Calculated properties

A neutral missing Al atom in Al1 Cr1 Pt2 [P4/mmm] (32-atom host supercell) was studied in r²SCAN, where its average outward displacement of the defect's nearest neighbors equals -0.012 angstrom and its maximum host-atom displacement Δr_max equals 0.117 angstrom.
Within r²SCAN, the (100) Ge1 Mg1 Mn1 surface [P4/nmm] (slab thickness = 7.7 Å) (remark: doubtful) is found to have a work function of 4.09 eV.
A neutral Cr vacancy in Hf2Cr3Mn [R-3m] (24-atom cell) was studied in HSE06, where its mean density of states in a window of roughly ±0.4 eV centred on EF equals 0.609 states/eV per atom.
Al1 Ba2 Ga3 O8 [P3] was studied in PBEsol, where its heat of formation equals -2.45 eV/atom.